## PbSn$_{2}$Po$_{3}$ [Immm, No. 71]
r²SCAN+rVV10 results
L* value: 91
redness (a*): 0.00
yellowness (b*): -2
C*$_{ab}$: 2

## CaPdSn6 [Amm2]
DFT (r2SCAN) results
L* value: 88
redness (a*): 0.00
yellowness (b*): 1
C*$_{ab}$: 1

## HfPt2Zn2 [Fddd]
DFT (r2SCAN) results
L* value: 78
redness (a*): 0.00
yellowness (b*): 3
C*$_{ab}$: 3

## Y$_{6}$Se$_{3}$S$_{2}$ [C2/m, No. 12]
DFT (r2SCAN) results
L* value: 79
redness (a*): 2
yellowness (b*): 19
C*$_{ab}$: 19

## CaWB$_{3}$ [P2$_{1}$/m, No. 11]
DFT (r2SCAN) results
L* value: 75
redness (a*): 1
yellowness (b*): 1
C*$_{ab}$: 1

## Sn$_{4}$Bi$_{2}$P [R-3m, No. 166]
r²SCAN+rVV10 results
L* value: 94
redness (a*): 0.00
yellowness (b*): 1
C*$_{ab}$: 1

## FrTlH [R-3m, No. 166]
r²SCAN+rVV10 results
L* value: 67
redness (a*): 3
yellowness (b*): -2
C*$_{ab}$: 3

## Ta$_{3}$B$_{2}$P [P6$_{3}$/mmc, No. 194]
DFT (r2SCAN) results
L* value: 75
redness (a*): 0.00
yellowness (b*): 2
C*$_{ab}$: 2

## Ba$_{2}$Ir$_{2}$GaSn$_{3}$ [Cm, No. 8]
DFT (r2SCAN) results
L* value: 70
redness (a*): 4
yellowness (b*): 3
C*$_{ab}$: 5

## TaNb$_{4}$In [C2/m, No. 12]
DFT (r2SCAN) results
L* value: 80
redness (a*): 0.00
yellowness (b*): 4
C*$_{ab}$: 4

## ordered MgIn$_{0.5}$Ga$_{2.5}$ [Pbam, No. 55]
DFT (r2SCAN) results
L* value: 95
redness (a*): 1
yellowness (b*): 1
C*$_{ab}$: 1

## ScIn$_{4}$ [I4/m, No. 87]
DFT (r2SCAN) results
L* value: 87
redness (a*): -1
yellowness (b*): -2
C*$_{ab}$: 2

## Cu$_{6}$AlSi [P4/mmm, No. 123]
DFT (r2SCAN) results
L* value: 82
redness (a*): 8
yellowness (b*): 8
C*$_{ab}$: 11

## Mg$_{2}$RhPt [P4/mmm, No. 123]
DFT (r2SCAN) results
L* value: 83
redness (a*): 1
yellowness (b*): 6
C*$_{ab}$: 6

## Ca$_{3}$AlN [Pm-3m, No. 221]
DFT (r2SCAN) results
L* value: 55
redness (a*): 10
yellowness (b*): 7
C*$_{ab}$: 12

## Ag$_{3}$SiS$_{4}$ [Pmn2$_{1}$, No. 31]
DFT (r2SCAN) results
L* value: 41
redness (a*): 0.00
yellowness (b*): -10
C*$_{ab}$: 11